Task: estimate the TASK on r2SCAN geometries result for 3C-SiC (F-43m) with V on 6.25% of the Si sites (3.0×10²¹ cm⁻³) (periodic array of neutral dopants, at the undoped r2SCAN lattice, site symmetry -42m, no spin-orbit coupling) (remark: not checked against measurements; another form is close in energy, and other methods may prefer it).
Answer: average energy above EV of the second-lowest minority-spin V d-derived level in the CB 4.74 eV, bottom of the second-lowest minority-channel V d state in the conduction band, referenced to the valence band top 4.45 eV, upper edge of the second-lowest minority-spin V d level in the conduction band relative to the VBM 5.09 eV, filling of the second-lowest minority-channel V d resonance in the conduction band 0.0 % and V character of the second-lowest minority-spin V-d level in the CB 50 %